Simulation summary

PET-OMAD-S (machine-learned potential) predicts that TaLaBa2O6 in R-3 (-0.75% [0001] uniaxial strain) has a strain energy of 0.322 meV/atom and an axial stress under uniaxial loading (tensile positive) of -0.891 GPa.
PBEsol predicts that PTaO4 in Cmmm (+1% [010] uniaxial strain) has a strain energy of 2.068 meV/atom and an axial stress under uniaxial loading (tensile positive) of 6.959 GPa.
Stillinger-Weber (force field) gives Zn2SSe in P3m1 (-3.6% biaxial strain in the (0001) plane) a strain energy of 27.66 meV/atom and a half-trace of the in-plane stress tensor (compression negative) of -6.658 GPa.
PET-OMat-S (machine-learned potential) gives IrPt7 in Cmmm (-0.5% biaxial strain in the (001) plane) a strain energy of 0.482 meV/atom and a half-trace of the in-plane stress tensor (compression negative) of -1.008 GPa.
MACE-MPA-0 (machine-learned potential) gives ScInAlN3 in P3m1 (-2.25% biaxial strain in the (10-10) plane, other dimensions held) a strain energy of 18.36 meV/atom and a half-trace of the in-plane stress tensor (compression negative) of -12.63 GPa.
MEAM (force field) gives Ni6FeMn in P4/mmm (ε_biax = +3.6% in the (110) plane) a strain energy of 28.54 meV/atom and a half-trace of the in-plane stress tensor (compression negative) of 10.73 GPa.
MS2 predicts that wurtzite CuI (+1% [0001] uniaxial strain) has a strain energy of 0.539 meV/atom and an axial stress under uniaxial loading (tensile positive) of 0.655 GPa.
PBE predicts that Ta2YLaO8 in C2 (ε_biax = +0.75% in the (001) plane) has a strain energy of 0.741 meV/atom and a half-trace of the in-plane stress tensor (compression negative) of 1.182 GPa.
r2SCAN gives Al3B5N8 in Cm (+2% uniaxial strain along [100], other dimensions held) a strain energy of 4.950 meV/atom and an axial stress under uniaxial loading (tensile positive) of 10.85 GPa.
MACE-MPA-0 (machine-learned potential) predicts that InKP2S7 in C2 (ε_biax = +1.5% in the (010) plane) has a strain energy of 1.373 meV/atom and a half-trace of the in-plane stress tensor (compression negative) of 0.543 GPa.
PET-OMAD-S (machine-learned potential) predicts that Zr2SrBaO6 in P4/mmm (applied [100]–[001] shear of +2.25%) has a strain energy of 1.653 meV/atom and a shearing stress of 1.630 GPa.
MACE-MPA-0+D3(BJ) (machine-learned potential) predicts that AlScO3 in R32 (ε_biax = +1.5% in the (11-20) plane, all other strains zero) has a strain energy of 6.149 meV/atom and a half-trace of the in-plane stress tensor (compression negative) of 6.288 GPa.
SevenNet-0 (machine-learned potential) predicts that AlBNSb in Cm (-1.5% [010] uniaxial strain) has a strain energy of 1.556 meV/atom and an axial stress under uniaxial loading (tensile positive) of -2.021 GPa.
PET-OMat-S (machine-learned potential) gives IrPtGeSi in Pm (-0.5% biaxial strain in the (010) plane) a strain energy of 0.463 meV/atom and a half-trace of the in-plane stress tensor (compression negative) of -0.999 GPa.
PET-MAD-S 1.6 (machine-learned potential) predicts that Co4GeSi3 in R3 (ε_biax = -2% in the (10-10) plane) has a strain energy of 10.34 meV/atom and a half-trace of the in-plane stress tensor (compression negative) of -8.044 GPa.
non-SCC DFTB (tight binding) gives orthorhombic tridymite (SiO2) in C2221 (ε_biax = -1% in the (001) plane) a strain energy of 0.629 meV/atom and a half-trace of the in-plane stress tensor (compression negative) of -0.726 GPa.
MACE-MPA-0 (machine-learned potential) predicts that GaIn3Cd2O8 in R-3m (ε_biax = -0.8% in the (0001) plane) has a strain energy of 1.362 meV/atom and a half-trace of the in-plane stress tensor (compression negative) of -1.992 GPa.
GFN1-xTB (tight binding) gives GeSi7 in R3m (ε_biax = -4.5% in the (0001) plane, all other strains zero) a strain energy of 66.21 meV/atom and a half-trace of the in-plane stress tensor (compression negative) of -11.84 GPa.
SevenNet-0 (machine-learned potential) gives Fe4ZnCaO8 in R3m (-4.5% [1-100] uniaxial strain, lateral dimensions fixed) a strain energy of 16.37 meV/atom and an axial stress under uniaxial loading (tensile positive) of -9.868 GPa.
PET-OMat-S (machine-learned potential) gives ZrHfSi2O8 in I-4m2 (ε_biax = +1% in the (110) plane, all other strains zero) a strain energy of 3.427 meV/atom and a half-trace of the in-plane stress tensor (compression negative) of 4.859 GPa.
PBE+D3 gives Sn2S3Se in Cm (ε_biax = +0.75% in the (100) plane) a strain energy of 1.081 meV/atom and a half-trace of the in-plane stress tensor (compression negative) of 0.974 GPa.
PBE+D3(BJ) gives ZrHfSe4 in P-3m1 (ε_biax = +2.25% in the (0001) plane) a strain energy of 9.937 meV/atom and a half-trace of the in-plane stress tensor (compression negative) of 2.842 GPa.
LAK gives Ni2PtRuGe4 in Pm (ε_biax = +1.5% in the (010) plane) (remark: doubtful) a strain energy of 5.115 meV/atom.
SevenNet-0 (machine-learned potential) predicts that NiPdGe2 in P21/c (ε_biax = +3% in the (001) plane, all other strains zero) has a strain energy of 19.43 meV/atom and a half-trace of the in-plane stress tensor (compression negative) of 6.330 GPa.
MACE-MPA-0+D3(BJ) (machine-learned potential) predicts that Mn2SeTe in C222 (+1% [001] uniaxial strain) (remark: doubtful) has a strain energy of 0.249 meV/atom and an axial stress under uniaxial loading (tensile positive) of 0.285 GPa.
PBE gives wurtzite InP (+3% [0001] uniaxial strain) a strain energy of 7.448 meV/atom and an axial stress under uniaxial loading (tensile positive) of 3.102 GPa.
PBEsol predicts that NbKO3 in Pm-3m (ε_biax = -2% in the (001) plane) has a strain energy of 16.27 meV/atom and a half-trace of the in-plane stress tensor (compression negative) of -10.45 GPa.
PET-MAD-S 1.6+D3(BJ) (machine-learned potential) predicts that wurtzite CdS (ε_biax = +2.4% in the (0001) plane) has a strain energy of 7.785 meV/atom and a half-trace of the in-plane stress tensor (compression negative) of 2.071 GPa.
PET-OMat-S (machine-learned potential) gives ZrSrSi2 in Amm2 (ε_biax = +0.5% in the (001) plane) a strain energy of 0.543 meV/atom and a half-trace of the in-plane stress tensor (compression negative) of 0.760 GPa.
PBEsol predicts that SnCd2Pb2Te5 in R3m (ε_biax = +0.75% in the (0001) plane) has a strain energy of 0.623 meV/atom and a half-trace of the in-plane stress tensor (compression negative) of 0.489 GPa.
MACE-MPA-0 (machine-learned potential) gives Ga2InAs2Sb in P3m1 (-1.2% [1-100] uniaxial strain) a strain energy of 0.621 meV/atom and an axial stress under uniaxial loading (tensile positive) of -0.588 GPa.
PBEsol gives PtRbCsI6 in F-43m (ε_biax = -2.4% in the (111) plane) a strain energy of 4.252 meV/atom and a half-trace of the in-plane stress tensor (compression negative) of -0.779 GPa.